Simulation summary

crystal & symmetry & case & method & remark & result \\
\hline
orthorhombic Ru-Ir-Ag compound Ru$_{2}$IrAg & Pmm2 & - & PBEsol & - & density of states within about 0.4 eV of the Fermi level 1.133 states/eV per atom \\
orthorhombic Ir-Ni-Cu-Al compound IrNi$_{5}$Cu$_{2}$Al$_{8}$ & Cmmm & - & SCAN & - & density of states within about 0.4 eV of the Fermi level 0.345 states/eV per atom \\
tetragonal Mo-Pt-Al compound Mo$_{6}$PtAl & P$\bar{4}$m2 & - & PBE & - & density of states within about 0.4 eV of the Fermi level 0.739 states/eV per atom \\
monoclinic magnesium mercury telluride MgHgTe$_{10}$ & C2/m & - & r2SCAN & - & density of states within about 0.4 eV of the Fermi level 0.283 states/eV per atom \\
rhombohedral NiSe (nickel monoselenide) & R$\bar{3}$m & - & LAK & - & density of states within about 0.4 eV of the Fermi level 0.137 states/eV per atom; largest spin moment on one atom 1.182 μB \\
bilayer iridate Sr$_{3}$Ir$_{2}$O$_{7}$ & I4/mmm & - & PBEsol & - & density of states within about 0.4 eV of the Fermi level 0.541 states/eV per atom \\
Ti3Ta2Nb2N7 & R3m & at 6 GPa & PBE & - & density of states within about 0.4 eV of the Fermi level 0.424 states/eV per atom \\
monoclinic TaNbCN & C2 & - & LDA & - & density of states within about 0.4 eV of the Fermi level 0.476 states/eV per atom; energy relative to the Imm2 order -0.270 meV/atom \\
orthorhombic hafnium molybdenum germanide HfMoGe$_{2}$ & Pmmn & fixed HfTiGe$_{2}$ cell & revPBE & - & density of states within about 0.4 eV of the Fermi level 0.659 states/eV per atom \\
Sb2Pb2O7 & Fd-3m & -1% uniaxial strain along [110] & PBE & doubtful: the cells may differ in a second way, such as a distortion that only some of them made, so their differences needn't come from the stated change & density of states within about 0.4 eV of the Fermi level 0.218 states/eV per atom \\
orthorhombic tungsten cobalt silicide WCo$_{3}$Si$_{8}$ & Cmmm & - & r2SCAN & - & density of states within about 0.4 eV of the Fermi level 0.434 states/eV per atom \\
orthorhombic titanium iridium nickel silicide TiIrNi$_{2}$Si$_{8}$ & Cmmm & - & PBE & - & density of states within about 0.4 eV of the Fermi level 0.329 states/eV per atom \\
trigonal Pt$_{5}$SSe$_{6}$Te$_{3}$ & P3m1 & (0001) in-plane biaxial strain of -1% & optB88-vdW & - & density of states within about 0.4 eV of the Fermi level 0.339 states/eV per atom \\
orthorhombic Co-Cu compound CoCu & Imma & - & PBEsol & - & density of states within about 0.4 eV of the Fermi level 1.004 states/eV per atom; spin polarisation near the Fermi level -67.80 %; largest spin moment on one atom 1.639 μB; energy relative to the R-3m order 16.65 meV/atom \\
trigonal Sn$_{2}$Si$_{4}$C$_{3}$Ge$_{3}$ & P3m1 & - & LDA & - & density of states within about 0.4 eV of the Fermi level 0.267 states/eV per atom \\
Pb3ZrNb2O9 & P4mm & -0.8% uniaxial strain along [001] & PBE & - & density of states within about 0.4 eV of the Fermi level 0.293 states/eV per atom \\